* tetragonal TaNb2Ge2 (tantalum niobium germanide) (space group P4/mbm), (101) face, film 9.4 angstroms in thickness: r2SCAN surface formation energy 2.2 J m-2